Compound	Case	Functional	Remark	Occupied KS defect level relative to the CBM, charge state -1 [eV]
oxygen vacancy containing a single hydrogen atom, low-density amorphous InGaZnO4, 5.53 g/cc	site-averaged value	DD-PBE0	a learned potential made the glass; not checked against measurements; leaves out levels buried in the valence band, so may be too shallow; some of its traps are shallow in r2SCAN, and may ionise in a larger cell	-2.02